ωB97M-V//r²SCAN+rVV10 predicts that the ligand transfer F* + SiCl4 → Cl* + SiFCl3, which hands Cl to a top Ga atom (originally bonded to 3 N and 3 F) on GaN(0001) with three F for every four top Ga atoms (1.40 nm^2 surface supercell) (remark: not checked against measurements; other bonds change too; the polar slab has an unscreened field) has a reaction energy (from the separated reactants to the separated products) of -0.84 eV, a reaction energy (from the separated reactants to the adsorbed products, before desorption) of -1.86 eV and a desorption energy of the gaseous product of 1.02 eV. r2SCAN predicts that an oxygen vacancy near the a-Al<sub>2</sub>O<sub>3</sub>/β-Ga<sub>2</sub>O<sub>3</sub>(-201) interface (site 6.0 Å deep in the β-Ga<sub>2</sub>O<sub>3</sub> layer from interface 1) (remark: one site in one model; the same calculation in HSE06 missed its lab check) has a transition level above valence band of β-Ga2O3 (+2/0) of 2.28 eV. DD-PBE0 on HSE06 geometries predicts that a magnesium–sulfur defect pair (Mg<sub>Si</sub>–S<sub>C</sub>) in 4H-SiC (space group P6<sub>3</sub>mc, hexagonal) (4H polytype, charge +1, spin 1/2, on the quasi-cubic site of C and the quasi-cubic site of Si, about C1 symmetry, nucleus: Si with 4 C at 1.85 to 1.89 Å, 1.85 Å from the atom with the most spin) (remark: the isotropic part lacks core polarization) has an isotropic ²⁹Si hyperfine coupling a of 26.2 MHz and an axial ²⁹Si hyperfine coupling b (A∥ = a + 2b) of -1.44 MHz. CCSD(T)//ωB97X-D3(BJ) predicts that the gas-phase proton-transfer reaction WClF<sub>5</sub> + HCl → WCl<sub>2</sub>F<sub>4</sub> + HF (remark: the same calculation in ωB97M-V missed its lab check on transition metals' reaction enthalpies) has a reaction enthalpy at 298 K of 32.0 kJ/mol. HISS gives rhodium on the indium site in bixbyite In<sub>2</sub>O<sub>3</sub> (6-fold O-coordinated In site, mean distance 2.18 Å, total magnetic moment 2 μB for q = +2 and 1 μB for q = +1) (remark: such values missed their lab check) a relaxation energy (charge +2, from the geometry of charge +1) of 0.82 eV, a Huang Rhys factor (charge +2, from the geometry of charge +1) of 20, an effective phonon energy (charge +2, along the +2/+1 configuration coordinate) of 36 meV, a relaxation energy (charge +1, from the geometry of charge +2) of 1.01 eV, a Huang Rhys factor (charge +1, from the geometry of charge +2) of 24 and an effective phonon energy (charge +1, along the +2/+1 configuration coordinate) of 37 meV. r²SCAN+rVV10 predicts that one H2 molecule in Zr<sub>2</sub>Al<sub>2</sub>O<sub>7</sub> in the amorphous state (diffusion bottleneck in a single cell, its center 1.3 Å from the closest atom of the guest-free glass, closest contact d(H–O) = 1.61 Å) (remark: not checked against measurements; a learned potential made the glass; bonds of the glass change; for the intact gas, which may also react with the glass; the gas reacts beyond the saddle) has a barrier to permeation (highest point of the easiest path through the glass, relative to the free gas) of 2.30 eV, a barrier to diffusion (highest point of the easiest path through the glass, relative to the lowest site) of 1.72 eV and a zero-point correction to the barrier to permeation of 0.21 eV. r2SCAN predicts that O vacancy close to the Si(001)/HfSiO<sub>4</sub> interface (within the amorphous HfSiO<sub>4</sub> layer adjoining the upper (001) silicon surface, at a distance of 0.8 Å from interface 1, 2 Si in the site's first shell) (remark: one site in one model; one charge is only metastable; a nearby site is lower; a lower state of another sort isn't counted; the same calculation in HSE06 missed its lab check) has a transition level above valence band of Si (+1/0) of -0.92 eV. rev-vdW-DF2 predicts that the band of the antisymmetric C-H stretch of CH3 bonded to Si (6 modes per cell) at the reacting site before the step O-SiMe3* + ZnEt2 → O-ZnEt* + SiMe3Et (earlier: SiMe3(NMe2) binds at O-H and loses NMe2 as HNMe2) on (101)-oriented alpha-cristobalite SiO<sub>2</sub> with 4.9 Q3 Si-OH surface sites per nm² (supercell cross-section 1.6 nm²) (remark: such values missed their lab check in r2SCAN+rVV10) has a harmonic wavenumber (intensity-weighted mean) of 3010 cm-1.